Calculated properties

Within HSE, Mg2LaTaO6 (space group R3) is found to have a volume of 12 Å³ per atom.

Within r²SCAN, monoclinic CuBaN (space group C2/c, #15) is found to have a computed band gap of 0.0 eV.